DFT results

| compound | case | method | remark | energy change from the stoichiometric interface (relative to N2 at 0 K, uncorrected) [eV per N removed] |
|---|---|---|---|---|
| w-Al0.67Sc0.33N(0001) capacitor (W(110) electrodes, shorted, V = 0) | 8 cation planes thick, ordered alloy with zigzag chains of the rarer cation, bcc W strained to fit the film, abrupt single-domain model, with 1/3 N removed for each outermost cation at its top interface, polarized toward the top interface | r2SCAN+rVV10 | not checked against measurements; includes any change in the interface's reconstruction | 3.11 |
| w-Al0.67Sc0.33N(0001) capacitor (Mo(110) electrodes, shorted, V = 0) | 8 cation planes thick, ordered alloy with zigzag chains of the rarer cation, bcc Mo strained to fit the film, abrupt single-domain model, with 1/3 N removed for each outermost cation at its top interface, polarized away from the top interface | RPBE on r2SCAN+rVV10 geometries | not checked against measurements; includes any change in the interface's reconstruction | 1.46 |